Computed values

* Cl/1H-WS2 (one Cl atom, free-standing monolayer, one top-side V_S), at the saddle point for passage through the sheet: RPBE-D3(0) on r²SCAN+rVV10 geometries (remark: bonds of the sheet break open) magnetic moment from the integrated net spin density 1 Bohr magnetons
* one S atom on free-standing monolayer h-BN with a four-atom hole (one N and its three neighbours), where it lands: HSE06-D3(BJ) on r²SCAN+rVV10 geometries (remark: bonds of the sheet break open) magnetic moment from the integrated net spin density 0.00 Bohr magnetons, largest antiparallel atomic moment, magnitude in the PAW sphere 0.56 Bohr magnetons, maximum atomic magnetic moment, absolute value integrated over the PAW sphere 0.57 Bohr magnetons, calculated HOMO–LUMO gap at the Γ point in a periodic sheet of 68 atoms 1.45 eV
* missing O atom with 2 H atoms added, near the boundary of amorphous HfO2 on amorphous SiO2, at a depth of 1.5 Å in amorphous SiO2 from interface 1: HSE06 hybrid DFT (remark: one site in one model) total spin moment in charge state +1 1 Bohr magnetons, maximum Hirshfeld spin moment on a single atom (Hf), charge state +1 0.42 Bohr magnetons
* In substituting for Al near the a-Al2O3/a-InGa3Zn2O8 interface, 2.3 Å from interface 2 in a-Al2O3, coordinated by 4 O: HSE06 hybrid DFT (remark: one site in one model) total spin moment in charge state +1 1 Bohr magnetons, minimum bond length at the In atom (In–O bond), charge state +1 2.002 Å, Q(In) from IAO analysis, charge state +1 1.32 e, maximum Hirshfeld spin moment on a single atom (O), charge state +1 0.55 Bohr magnetons
* V_Si defect in the near-interface region of SiO2-on-Si0.75Ge0.25(001) with Si0.75Ge0.25 pseudomorphically strained to Si, 0.9 Å into Si0.75Ge0.25 from interface no. 1, site having 2 O and 2 Si atoms as bonding partners: HSE06 hybrid DFT (remark: one site in one model; the defect moves or rebonds away from this site) total spin moment in charge state 0 0.00 Bohr magnetons, shortest distance between neighboring atoms across the vacancy, O-Si, charge state 0 1.63 Å
* N on O's site with added H near the interface of amorphous Al2O3 on ZnO(11-20), z = 2.3 Å into ZnO, with z = 0 at interface 1: HSE06 hybrid DFT (remark: one site in one model) total spin moment in charge state +2 0.00 Bohr magnetons
* Zn substituting for Al near the a-Al2O3/a-InGaZnO4 interface, 0.9 Å from interface 1 in a-Al2O3, coordinated by 4 O: HSE06 hybrid DFT (remark: one site in one model) total spin moment in charge state +1 0.00 Bohr magnetons, minimum bond length at the Zn atom (Zn–O bond), charge state +1 1.877 Å, Q(Zn) from IAO analysis, charge state +1 1.55 e
* defect complex of an oxygen vacancy and an added chlorine atom near the a-Al2O3/a-SiO2 heterointerface, at a depth of 1.2 Å in amorphous Al2O3 from interface 1: HSE06 hybrid DFT (remark: one site in one model) total spin moment in charge state 0 1 Bohr magnetons, minimum bond length at the Cl atom (Cl–Al bond), charge state 0 2.304 Å, Q(Cl) from IAO analysis, charge state 0 -0.17 e, maximum Hirshfeld spin moment on a single atom (Al), charge state 0 0.36 Bohr magnetons